{"formula": "6H-CdI₂", "sg": "P3m1, No. 156", "xc": "LDA", "calculated band gap [eV]": 2.02, "measured": "CdI2 (phase not stated): band gap 3.48 eV"}